Calculations on orthorhombic MnCoO2 [Pna21, No. 33] with r2SCAN+U yield a K_0 of 130 GPa.

Calculations on monoclinic Na3BP2O8 [C2/c, No. 15] with DFT (r2SCAN) yield a K_0 of 59 GPa.